Computed values

Within DFT (PBEsol), the (0 1 0) surface plane of Cd3 Pb1 Se2 Te2 (space group Amm2, #38) (t_film = 10.1 Å) is found to have an electron affinity of 3.69 eV.